Calculated properties

Ga(010)/N-ended TaN(101̄2) (tungsten carbide structure)
functional: r2SCAN+rVV10
reversible work per unit area to separate the interface into two free surfaces: 1.69 J m⁻²
min(W_sep, 2γ_metal): 1.69 J m⁻²
separation between the metal and substrate slabs: 1.47 angstrom

Fm-3m Pt(100) on I4/mmm Gd2BiO2(001), fit 2
functional: r2SCAN+rVV10
work per unit area to separate the interface into two free surfaces: 4.30 J m⁻²
shortest distance across the interface: 3.09 angstrom
V_CPD: 1.83 eV

I4/m Ba2CaWO6(101) on P-3m1 CaI2(0001)
functional: r2SCAN+rVV10
work per unit area to separate the interface into two free surfaces: 0.281 J m⁻²
shortest distance across the interface: 3.27 angstrom
dipole potential step across the interface: -0.194 eV

K(110)/WS₂(0001) stack
functional: r2SCAN+rVV10
remark: this method failed a lab check: work of separation
work per unit area to separate the interface into two free surfaces: 0.571 J m⁻²

Zr(0001)/hexagonal MoS₂(0001) stack, coincidence cell 2
functional: r2SCAN+rVV10
remark: this method failed a lab check: work of separation
work per unit area to separate the interface into two free surfaces: 1.81 J m⁻²

CuGaS₂(110)/As₂Te₃(001) stack
functional: r2SCAN+rVV10
work per unit area to separate the interface into two free surfaces: 0.269 J m⁻²
shortest distance across the interface: 2.42 angstrom
dipole potential step across the interface: 0.536 eV

Ru(0001) on ZrO2(110) (polar orthorhombic hafnia structure)
functional: r2SCAN+rVV10
remark: this method failed a lab check: a work of adhesion's change between two substrates
reversible work per unit area to separate the interface into two free surfaces: 1.94 J m⁻²
min(W_sep, 2γ_metal): 1.94 J m⁻²
contact angle θ: 114 degrees

AgBr(100)/BaMg₂Bi₂(0001) stack
functional: r2SCAN+rVV10
work per unit area to separate the interface into two free surfaces: 0.876 J m⁻²
shortest distance across the interface: 2.60 angstrom
dipole potential step across the interface: 1.14 eV

P2/c MgWO4(010) on Fm-3m YN(100)
functional: r2SCAN+rVV10
work per unit area to separate the interface into two free surfaces: 1.14 J m⁻²
shortest distance across the interface: 2.32 angstrom
dipole potential step across the interface: 0.545 eV

Ag(100)/ZnSe₂(100) stack
functional: r2SCAN+rVV10
remark: this method failed a lab check: work of separation
work per unit area to separate the interface into two free surfaces: 1.19 J m⁻²

Al(110)/RuSb₂(110) stack
functional: r2SCAN+rVV10
remark: this method failed a lab check: work of separation
work per unit area to separate the interface into two free surfaces: 1.60 J m⁻²

Fm-3m HfN(100) on I4/mmm Ba2ZrO4(001)
functional: r2SCAN+rVV10
remark: this method failed a lab check: work of separation
work per unit area to separate the interface into two free surfaces: 0.796 J m⁻²